Calculated properties

HSE06 + one-dimensional multiphonon theory gives an oxygen interstitial next to a fluorine interstitial in diamond cubic Si (total magnetic moment 0 μB for q = +1 and 1 μB for q = 0) (remark: one charge is never the lowest (negative U); such values missed their lab check badly, and real capture can be far faster) a direct multiphonon-emission cross section for valence-band hole capture at 300 K, q = 0 of 3.4e-19 cm², a direct multiphonon-emission cross section for valence-band hole capture at 150 K, q = 0 of 1.1e-20 cm², a direct multiphonon-emission cross section for valence-band hole capture at 450 K, q = 0 of 3e-18 cm², a nonradiative hole capture coefficient at 300 K, direct multiphonon emission, for a centre initially in charge state 0 of 5.3e-12 cm³/s and a thermal activation energy of σp near 300 K, hole capture by the defect in charge state 0 of 0.14 eV.

rev-vdW-DF2 predicts that the band of the bend of OH bonded to three Mo (the lower in wavenumber of 2 such; one mode per cell) at the reacting site before the step OH* → O* + H* (earlier: OH is adsorbed alone) on bare Mo(110) surface (simulation cell of 1.1 nm²) (remark: such values missed their lab check in r2SCAN+rVV10) has a ν̃_harm of 545 cm⁻¹.

HSE06-D3(BJ)//r2SCAN+rVV10 gives the reaction O-Zr(NEt2)3* + H2O → O-Zr(NEt2)2(OH)* + HNEt2 (co-reactant's ligand exchange; following O-H* + Zr(NEt2)4 → O-Zr(NEt2)3* + HNEt2; the grafted Zr is bonded to two O of the surface) on hydroxylated monoclinic ZrO2(-111), with 4.5 bridging OH per nm² (1.33 nm² cell) (remark: not checked against measurements; includes a rearrangement after desorption; other bonds change too) a desorption energy of the gaseous byproduct of -0.12 eV.

ωB97X-D3(BJ) predicts that the gas-phase protolysis In(OH)2F + H2O → In(OH)3 + HF has a length of the first reactant's indium–fluorine bond undergoing reaction of 1.95 Å, a Mayer bond order (MBO) of the reactive In–F bond in the first reactant of 0.83, an In partial charge in the first reactant (Hirshfeld scheme) of 0.88 e, a separation between the H and O atoms of the second reactant's reacting bond of 0.96 Å and a Mayer bond order of the second reactant's reacting hydrogen–oxygen bond of 1.00.